According to r2SCAN+rVV10, MnPtS₄ (C2/m, monoclinic) has a valence-band hole effective mass at an angle of 2° to a of 0.39 m_e, a hole effective mass along the b axis of 1.2 m_e and an effective mass of holes at 2° to the ab-plane normal of 5.4 m_e.

According to r2SCAN+rVV10, Tl₂PdBrCl₃ (Amm2, orthorhombic) has an a-axis hole effective mass of 0.44 m_e, a hole effective mass along the b axis of 0.59 m_e and a c-axis hole mass m_h,c of 0.80 m_e.

At the r2SCAN level, Sr2Cu2TeSeF2 (P4mm) shows an effective hole mass parallel to the ab plane of 0.54 m_e.

At the r2SCAN+rVV10 level, C₁₈H₁₂Br₂S₄ (P2₁/c, monoclinic) shows an a-axis hole effective mass of 1.6 m_e and a hole effective mass along the b axis of 2.0 m_e.

According to r2SCAN+rVV10, NaLiTe (Pnma, orthorhombic) has an a-axis hole effective mass of 0.40 m_e, a c-axis hole mass m_h,c of 1.4 m_e and a hole effective mass along the b axis of 3.2 m_e.

At the r2SCAN+U level, K3MgV2F9 (P-3m1) shows an effective hole mass parallel to the ab plane of 26 m_e.

According to r2SCAN+U+rVV10, InTiVCl₆ (C2/c, monoclinic) has a hole mass 3° off [101] of 4.3 m_e and a valence-band hole effective mass at an angle of 22° to a of 20 m_e.

According to r2SCAN, Rb₃Tl₃ZnF₈ (R-3m, rhombohedral) has an effective hole mass parallel to the ab plane of 16 m_e and a c-axis hole mass m_h,c of 23 m_e.

At the r2SCAN+U level, U₂(PO₄)₃ (Cc, monoclinic) shows an effective hole mass along a direction tilted 7° from the normal to the b–c plane of 14 m_e, an effective hole mass along a direction tilted 7° from the c axis of 25 m_e and a hole effective mass along the b axis of 30 m_e.

According to r2SCAN, SrVSeO₆ (P-31c, trigonal) has an effective hole mass parallel to the ab plane of 3.5 m_e.

According to r2SCAN+rVV10, C₁₇H₁₂MnNO₄ (P-1, triclinic) has an effective hole mass along a direction tilted 3° from the c axis of 14 m_e.

At the r2SCAN level, Cs₂ZnSn (Cmcm, orthorhombic) shows an a-axis hole effective mass of 0.82 m_e, a c-axis hole mass m_h,c of 1.6 m_e and a hole effective mass along the b axis of 3.5 m_e.